Computed values

reduced-density amorphous InGaZnO4 (ρ = 5.24 g cm⁻³), Zn atom (bonded to 4 O; 3.72 Å from the defect) at an O vacancy (charge 0; the missing O was bonded to 1 Ga and 2 Zn; nearest metals Ga at 1.6 Å, Zn at 1.7 Å, Zn at 2.1 Å, Zn at 2.9 Å and Ga at 3.0 Å) | r2SCAN (remark: not checked against measurements; a learned potential made the glass; includes a lasting rearrangement of the glass; with the core hole its sign may differ) | initial-state zinc 1s core-electron binding energy minus its mean value in the film without defects: 0.26 eV | Zn 1s binding energy shift without final-state effects, relative to the same atom in the absence of the defect: 0.13 eV